CrB-type CaSi in Cmcm, at 6 GPa by r2SCAN -> DOS within ~0.2 eV of EF 0.375 states/eV per atom
SnSiO4 in P21/c by LDA -> conduction-band effective mass 0.30 mₑ
Ba2AlSbO6 in P4/mmm by PBE -> average volume per atom 13 A^3/atom
SnNF in F-43m by GW (G₀W₀@LDA) -> calculated Eg^dir 1.037 eV
Ca2SeSO6 in Pmn21, (001) biaxial strain, ε = +3.6% by PET-OMat-S+D3(BJ) (machine-learned potential) -> average volume per atom 15 A^3/atom
GeSi7 in R3m, -3% biaxial strain in the (0001) plane by LDA (remark: doubtful) -> total energy per atom referenced to zero strain 25.82 meV/atom
RbNiCl3 in P63/mmc by rev-vdW-DF2+U (remark: doubtful) -> conduction-band effective mass 6.00 mₑ
Ge7C in P-43m by r2SCAN (remark: without LO-TO splitting) -> highest-frequency Γ mode without LO–TO splitting 507 cm⁻¹
Y4MgZnSe8 in F-43m, pressurized to 0.5 GPa by GLLB-SC -> calculated Eg^dir 1.834 eV
TiO2 in P3121, (0001) biaxial strain, ε = +3.6% by Buckingham (force field) -> total energy per atom referenced to zero strain 6.175 meV/atom, average in-plane normal stress (+ tensile, − compressive) 1.311 GPa
MgCdSnGeO6 in R3 by PBE0@PBE -> calculated Eg^dir 4.003 eV
orthorhombic BaTiO3, (001) biaxial strain, ε = +1.5% by GW (G₀W₀@PBE) -> calculated band-gap energy 4.0 eV; vs lab value: BaTiO3 (P4mm): band gap = 3.3 eV (n-type)
Tl2BiSbTe4 in C2/m by PBEsol -> formation energy per atom -0.2 eV per atom
ScTaAs2Cl2 in P2/m by PBE+D3(BJ) -> DOS within ~0.2 eV of EF 0.397 states/eV per atom
TiWO5 in Pmn21, (001) biaxial strain, ε = -0.8% by PET-OMat-S (machine-learned potential) -> average volume per atom 13 A^3/atom
ZnPbCl6, nanosheet by HSE06@PBE -> calculated Eg^dir 3.030 eV